| Compound | Space group | Method | Result |
|---|---|---|---|
| magnesium mercury cadmium sulfide Mg2HgCdS4 | I-42m | HSE06 hybrid DFT | calculated minimum direct band gap 2.63 eV |
| wurtz-stannite Cu2CdSiSe4 | - | HSE06+D3 | calculated minimum direct band gap 1.75 eV; ρ 5.59 g/cm^3; energy relative to the most stable decomposition products -23 meV/atom |